First-principles data

We ran r2SCAN meta-GGA on ZrSn3S5Se3 (R3m) and found that its formation energy per atom is -0.73 eV/atom.
We ran DFT-LDA on NbCo4Al (F-43m) and found that its formation energy per atom is -0.34 eV/atom.
We ran PET-OMat-S (machine-learned potential) on orthorhombic MgCd4TeS4 (Imm2) and found that its formation energy per atom is -0.71 eV/atom.
We ran MACE-MPA-0 (machine-learned potential) on VNiAs (P-62m) and found that its formation energy per atom is -0.40 eV/atom.
When orthorhombic Li2Mg (Cmcm) is calculated with SevenNet-0 (machine-learned potential), the formation energy per atom is -0.03 eV/atom.
We ran LDA+SOC on cubic Ta2WRu (Fm-3m) and found that its formation energy per atom is -0.24 eV/atom.
When rhombohedral Al2GaSb3 (R3) is calculated with GGA-PBEsol, the formation energy per atom is -0.11 eV/atom.
We ran SevenNet-0 (machine-learned potential) on tetragonal Li4OCl2 (I4/mmm) and found that its formation energy per atom is -1.84 eV/atom.
We ran RPA@r2SCAN on rhombohedral LaCu2Al (R-3m) and found that its formation energy per atom is -0.31 eV/atom.
We ran GGA-PBEsol on monoclinic Sr2Mg2Ag2Si3Ge (C2) and found that its formation energy per atom is -0.41 eV/atom.
When cubic Mo6PtAg (Pm-3) is calculated with HSE06 hybrid DFT (remark: doubtful: it includes the strain energy of another functional's geometry), the formation energy per atom is 0.21 eV/atom.
We ran SevenNet-l3i5 (machine-learned potential) on tetragonal LaSbO4 (I41/a) and found that its formation energy per atom is -2.34 eV/atom.